DFT results

crystal, space group, method, remark, κ_el at 300 K from the Wiedemann–Franz relation [W/(m·K)], B/G ratio, P-wave velocity V_P [km s⁻¹], speed of sound (transverse waves) [km s⁻¹], average acoustic velocity [km s⁻¹], Debye temp. [K], "κ_ph,min [W/(m·K)]"
Ti8ON7, Fm-3m, DFT (r2SCAN), "metallic, and in good metals electrons carry most of the heat", 23, 1.53, 9.92, 5.87, 6.50, 912, 2.7